Simulation summary

Formula  System  Method  Remark  Segregation energy from the NiSi lattice interior, interstitial reference site (negative = stable segregation) [eV]
nitrogen atom occupying an interstitial hole at the (101) twin grain boundary in MnP-type NiSi  most stable interstitial site that displaces no host atom, one solute atom per 1.01 nm²  r2SCAN  not checked against measurements  -1.10